a single Ru adatom on one layer of pseudomorphic Co on Cu(100) / r²SCAN+rVV10 (remark: not checked against measurements; the adatom is metastable, as it's lower once it enters or rearranges the surface; the added element's arrangement is assumed) / adatom migration barrier for hopping in the most favourable direction: 0.737 eV / exchange diffusion barrier with a surface atom: 1.170 eV